Compound  Symmetry  Case  Theory  Result  measured
ScHgCsI6  R3, No. 146  -  r2SCAN+rVV10  mean atomic volume 44.0 Å³ per atom  -
AuLiNa2Te2  P-6m2, No. 187  -  r2SCAN+rVV10  ρ 5.53 g/cc; formation energy with respect to competing phases 40 meV per atom; cohesive energy (E_coh) 2.95 eV atom⁻¹; DOS at EF 0.01 per eV per atom  -
Ga4Ni5Nb  P6_3/mmc, No. 194  -  DFT (r2SCAN)  G 58 GPa; elastic modulus 156 GPa  -
Be2Pt4Li  P4/mmm, No. 123  -  DFT (r2SCAN)  formation energy -0.57 eV atom⁻¹  -
WBa3O5Cl2  Imm2, No. 44  -  DFT (r2SCAN)  formation energy -2.90 eV atom⁻¹  -
(HF)4(ClF)  I4  -  r2SCAN+D4  mean atomic volume 14.1 Å³ per atom  -
YRbCs2F6  Fm-3m, No. 225  -  DFT (r2SCAN)  calculated bandgap energy 7.22 eV  -
Au2Se  Pn-3m  -  DFT (r2SCAN)  ρ 9.26 g/cc; formation energy with respect to competing phases 91 meV per atom; cohesive energy (E_coh) 3.12 eV atom⁻¹  -
GaBiO4  Cmmm, No. 65  -  DFT (r2SCAN)  ρ 8.07 g/cc; formation energy with respect to competing phases 80 meV per atom; cohesive energy (E_coh) 4.10 eV atom⁻¹  -
thallium gallium diselenide (TlGaSe2)  I4/mcm, No. 140  -  hybrid DFT (HSE06)  calculated smallest direct band-gap energy Eg,dir 0.93 eV  -
WCI2  Imm2, No. 44  -  r2SCAN+rVV10  ρ 7.14 g/cc; formation energy with respect to competing phases 859 meV per atom; cohesive energy (E_coh) 4.06 eV atom⁻¹; DOS at EF 0.28 per eV per atom  -
Rh7Yb4Ge6  Im-3m, No. 229  -  DFT (r2SCAN)  ρ 10.64 g/cc; formation energy with respect to competing phases 17 meV per atom; cohesive energy (E_coh) 4.97 eV atom⁻¹; DOS at EF 1.34 per eV per atom  -
AuAgNa4  P4/mcc, No. 124  -  DFT (r2SCAN)  electrical resistivity at 300 K 5.1 micro-ohm cm  -
Nowotny–Juza lithium zinc phosphide  -  -  hybrid DFT (HSE06)  calculated smallest direct band-gap energy Eg,dir 2.57 eV  -
caesium germanium chloride (CsGeCl3)  Cmc2_1, No. 36  -  hybrid DFT (HSE06)  calculated smallest direct band-gap energy Eg,dir 2.36 eV  -
LaNiRh2B2  Cmmm  -  DFT (r2SCAN)  formation energy -0.61 eV atom⁻¹  -
bismuth monotelluride (BiTe)  Fm-3m, No. 225  -  DFT (r2SCAN)  ρ 8.26 g/cc; cohesive energy (E_coh) 2.33 eV atom⁻¹; DOS at EF 0.725 per eV per atom  BiTe (tsumoite, P-3m1): density 8.23 g/cm³
ordered MgSe0.75S0.25  R3m, No. 160  -  r2SCAN+rVV10  formation energy -1.49 eV atom⁻¹  -
Nb2Zr3Ge3B  P6_3/mcm, No. 193  -  PBEsol, Reuss's bound at 300 K  Reuss-averaged bulk modulus at 300 K (PBEsol) 164.5 GPa  -
AuBiBaO2  Cmcm, No. 63  -  DFT (r2SCAN)  ρ 8.39 g/cc; formation energy with respect to competing phases 118 meV per atom; cohesive energy (E_coh) 4.20 eV atom⁻¹  -
Au3LiS2  Cccm, No. 66  -  r2SCAN+rVV10  formation energy -0.37 eV atom⁻¹  -
La2C2I  P-1, No. 2  -  DFT (r2SCAN)  magnetic moment 0.00 μB per atom  -
arsenic dioxide (AsO2)  Pnma, No. 62  -  r2SCAN with independent particles and G0W0's gap  ε∞ (IPA) 3.14; Abbe number Vd 53.2; spread in the absorption edge across light polarizations 0.15 eV; α at λ = 230 nm 0.00 per μm  -
W2TaC  I4/mmm, No. 139  -  r2SCANh  mean atomic volume 13.9 Å³ per atom  -
KLiZn2As2  P-6m2  -  DFT (r2SCAN)  formation energy -0.51 eV atom⁻¹  -
Co2NbYGe2Si2  Immm, No. 71  -  DFT (r2SCAN)  formation energy -0.51 eV atom⁻¹  -
MgZn2-type Re2Zr  -  -  isotropic Eliashberg theory in PBEsol  superconducting transition temperature from isotropic Eliashberg theory 7.7 K  superconducting temperature 5.9 K (C14)
Pt2PdH2  P-3m1, No. 164  -  DFT (r2SCAN)  formation energy 0.05 eV atom⁻¹  -
SnPtSe  P2_13, No. 198  -  DFT (r2SCAN)  calculated smallest direct band-gap energy Eg,dir 0.92 eV  -
LiTiSiAs  P4/nmm  -  PBEsol with the coupling to phonons  Sommerfeld constant γ 2.99 mJ/(mol K²)  -
Ca3GaN  Pm-3m  compare: mixture  DFT (PBEsol)  PBEsol equilibrium volume 22.30 Å³ per atom; formation energy calculated with the PBEsol functional -0.653 eV atom⁻¹  -
AgNa2Sb  Cmcm, No. 63  -  r2SCAN+rVV10  lowest optical phonon frequency at Γ 50 cm-1; ω_max(Γ) with LO–TO splitting 218 cm-1; average frequency of the IR-active modes 116 cm-1  -